Computed values

formula & case & method & remark & result \\
\hline
unsupported (-101) nanosheet comprising 8 cationic layers of m-HfO2 (P21/c) & 2 F in place of one O, substitution density 2 per 35 Å² on each surface & one-shot HSE06 on r2SCAN+rVV10 orbitals and geometries & not checked against measurements & E_surf (mean of both faces, relative to the crystal and free HF and H2O at 0 K) -0.51 J/m2; relative energy (references: monoclinic P21/c bulk, free HF and free H2O, 0 K) -137.2 meV per cation; reaction energy relative to the bare film per O replaced by 2 F, consuming HF and releasing H2O (negative if favorable) -2.143 eV; ionisation potential shift relative to the clean slab (measured from the bulk valence band maximum, averaged over the two faces) 2.23 eV \\
a free-standing (111) film of 5 cation layers cut from cubic P-43m ZrO2 & at -3% biaxial strain, bare, held to its symmetry & PBEsol on r2SCAN+rVV10 geometries & not checked against measurements; keeps its phase only while its symmetry is held & E_surf (mean of both faces, relative to the equally strained crystal) 0.89 J/m2; energy above the unstrained bulk P21/c phase 374.3 meV per cation; E_vac(P+ face) − E_vac(P− face) -0.46 eV \\